Calculated properties

AgCuNb3 (space group I4mm, #107) was studied in HSE06, where its cell volume per atom equals 16.7 Å^3/atom.